DFT results

S at the Se position paired with a vacancy of Se across the layer in a free-standing 2H-WSe2 monolayer / r2SCAN+rVV10 (remark: not checked against measurements) / binding energy (> 0 is attractive) for neutral defects: 0.08 eV